{"formula": "Ti2CN", "sg": "P4/mmm", "case": "neutral N vacancy, 32-atom cell, from the pure elements", "xc": "DFT-LDA", "remark": "doubtful: it includes the strain energy of another functional's geometry", "ΔEf [eV]": 3.42}
{"formula": "beryllia (BeO)", "sg": "#136", "case": "(001)-oriented surface, 6.7 Å film", "xc": "Tersoff (force field)", "γ_surf [J/m2]": 1.57}
{"formula": "B₂AlSb₃", "sg": "Cm", "case": "Zn atom occupying a B lattice site, 1 out of 10", "xc": "DFT (PBEsol)", "cell length a [Å]": 6.860, "lattice constant b [Å]": 11.88, "unit-cell edge length c [Å]": 3.887, "mean dopant–neighbour distance over the 4 closest atoms [Å]": 2.534, "atomic volume change ΔΩ/Ω0 [%]": 2.365}
{"formula": "VNb2Si6", "sg": "#21", "case": "(001)-oriented surface, 13.0 Å film", "xc": "DFT (PBEsol)", "E_vac − EF [eV]": 3.92}